First-principles data

| crystal | case | method | remark | maximum cross-section σ_max of the 1st of 3 O K-edge absorption peaks [Mb] | σ_peak (O K-edge, 2nd of 3 peaks) [Mb] | absolute height of the 3rd of 3 oxygen K-edge absorption peaks [Mb] |
|---|---|---|---|---|---|---|
| non-crystalline InGaZnO4 | O atom (neighbours Ga at 1.87 Å (which has 4 O), Zn at 1.90 Å (3 O), Zn at 1.99 Å (4 O), In at 2.36 Å (5 O); 2.94 Å from the defect) at an O vacancy (charge +2; the missing O was bonded to 1 Ga and 2 Zn; nearest metals Zn at 2.6 Å, Zn at 2.8 Å, Zn at 2.9 Å, Ga at 2.9 Å and Ga at 3.5 Å), broadening width 1 eV, energies corrected to reproduce the experimental peak in ZnO | r²SCAN with half a core hole | not checked against measurements; a learned potential made the glass | 1.09 | 0.92 | 0.83 |